Simulation summary

We ran DD-PBE0 on HSE06 geometries on the B_Al-Si_Al complex in wurtzite AlN (charge 0, spin 1/2, about C1 symmetry, nucleus: Al with 4 N at 1.89 to 1.92 Å, 3.11 Å from the atom with the most spin) (remark: the isotropic part lacks core polarization) and found that its ²⁷Al isotropic hyperfine coupling constant is 22.8 MHz and its b(²⁷Al) = (A_∥ − A_iso)/2 is 1.53 MHz.
When the Zn_Al-V_Al complex in alpha-Al2O3 (space group R-3c) (charge -2, spin 1, about C1 symmetry, nucleus: Al with 6 O at 1.83 to 1.99 Å, 1.92 Å from the atom with the most spin) is calculated with DD-PBE0 on HSE06 geometries (remark: the isotropic part lacks core polarization), the ²⁷Al isotropic hyperfine coupling constant is -12.0 MHz and the b(²⁷Al) = (A_∥ − A_iso)/2 is 0.69 MHz.